Simulation summary

compound  space group  system  method  remark  result
α-quartz SiO2  P3221  B on Si's site next to Hf on Si's site, in its lowest form at each charge  HSE06  not checked against measurements  relaxation volume (charge 0) 7.7 Å³
amorphous In-Ga-Zn oxide (In:Ga:Zn = 2:3:1)  -  102 O atoms, defect-free, quenched sample 3  r2SCAN  not checked against measurements; a learned potential made the glass  mean initial-state O 1s binding-energy shift (of the 9 bonded to 2 Ga and 1 Zn, relative to the mean of all) -0.03 eV; mean initial-state O 1s binding-energy shift (of the 5 bonded to 3 Ga, relative to the mean of all) 0.43 eV; mean initial-state O 1s binding-energy shift (of the 12 bonded to 2 In and 1 Ga, relative to the mean of all) -0.39 eV; mean initial-state O 1s binding-energy shift (of the 7 bonded to 2 In and 2 Ga, relative to the mean of all) 0.44 eV; mean initial-state O 1s binding-energy shift (of the 8 bonded to 2 In, 1 Ga and 1 Zn, relative to the mean of all) 0.00 eV; mean initial-state O 1s binding-energy shift (of the 5 bonded to 3 In and 1 Ga, relative to the mean of all) 0.18 eV